[rMS-RPBEl] HfScTe4 (space group P2/m): average DOS within approximately ±0.2 eV of the Fermi level = 0.355 states/eV per atom